{"formula": "AgNiSe2", "sg": "R-3m", "xc": "r2SCAN + spin-orbit coupling", "orbital moments (spins along c, Ni) [μB]": 0.049, "orbital moments (spins along a, Ni) [μB]": 0.054}
{"formula": "MnP2S6", "sg": "#146", "xc": "r2SCAN+rVV10", "electron density of states mass [m_e]": 4.8, "effective density of conduction states at 300 K [per cm³]": 2.6e+20, "distance to the next conduction band of its spin [eV]": 0.18, "distance to the conduction bottom of the other spin [eV]": 0.70, "hole mass [m_e]": 1.7, "hole density of states mass [m_e]": 4.7}
{"formula": "famatinite-type Cu3SbSe4", "xc": "DFT (r2SCAN)", "mean interband ε2 from 800 to 2500 nm": 13}
{"formula": "Zr2CSe", "sg": "#160", "xc": "DFT (r2SCAN)", "electrons per atom (filled shells, Zr 4d)": 2.9, "band centre from the Fermi level (filled shells, Zr 4d) [eV]": -3.55, "electrons per atom (filled shells, C 2p)": 3.3, "band centre from the Fermi level (filled shells, C 2p) [eV]": -3.64, "electrons per atom (filled shells, Se 4p)": 4.6, "band centre from the Fermi level (filled shells, Se 4p) [eV]": -4.86}
{"formula": "Y3Bi2Te", "sg": "Immm", "xc": "r2SCAN+rVV10", "band centre from the Fermi level (filled shells, Te 5s) [eV]": -12.77, "electrons per atom (filled shells, Te 5p)": 4.6, "band centre from the Fermi level (filled shells, Te 5p) [eV]": -4.47}
{"formula": "TiSn2Se6", "sg": "#12", "xc": "hybrid DFT (HSE06)", "calculated least direct gap [eV]": 1.10, "calculated band gap with spin-orbit coupling [eV]": 0.53, "calculated least direct gap with spin-orbit coupling [eV]": 0.97}
{"formula": "Li8Fe4O11", "sg": "P1", "xc": "r2SCAN+U", "mean Bader basin volume (Li) [Å³]": 3.0, "mean Bader basin volume (Fe) [Å³]": 8.1, "mean Bader basin volume (O) [Å³]": 14.1}
{"formula": "TiMn6Si6", "sg": "#191", "xc": "DFT (r2SCAN)", "bulk modulus [GPa]": 172}
{"formula": "Rb2KAsF6", "sg": "#225", "xc": "DFT (r2SCAN)", "energy above hull [meV/atom]": 76, "cohesive energy [eV/atom]": 3.71, "density [g/cm³]": 3.54}
{"formula": "MnAuF6", "sg": "#15", "xc": "r2SCAN+U shifted to the HSE06 gap", "refractive index at 589 nm (along b)": 1.85, "refractive index at 589 nm (at 46° from a)": 1.96, "refractive index at 589 nm (at 42° from c)": 2.67}
{"formula": "RbYBe2Cl8", "sg": "#148", "xc": "hybrid DFT (HSE06)", "calculated least direct gap [eV]": 5.33, "calculated band gap with spin-orbit coupling [eV]": 5.27}
{"formula": "ScMnFeB2", "sg": "I-4m2", "xc": "DFT (r2SCAN)", "elastic constant (C11) [GPa]": 268, "elastic constant (C12) [GPa]": 197, "elastic constant (C13) [GPa]": 92.7, "elastic constant (C33) [GPa]": 389, "elastic constant (C44) [GPa]": 146, "elastic constant (C66) [GPa]": 199}